Calculated properties

According to rev-vdW-DF2, Mo((CH3)3CN)2Cl2 adsorbed on Mo(110) precovered with 2.3 (CH3)3CN per nm² (1.75 nm² cell) (remark: this method missed its lab check on clean surfaces; it may split as it lands) has an adsorption energy (negative if bound) of -3.44 eV.
At the optB88-vdW//rev-vdW-DF2 level, O2 on the (0001) face of ruthenium precovered by N,N′-dimethylacetamidinate at 1.9 per nm² (1.59 nm² cell, Me-amd: N,N'-dimethylacetamidinate) (remark: the same calculation in rev-vdW-DF2 missed its lab check on clean surfaces; an adsorbed state may be short-lived; only a state on top of the layer, and a chemisorbed one may have been missed) shows an adsorption energy (negative if bound) of -0.47 eV.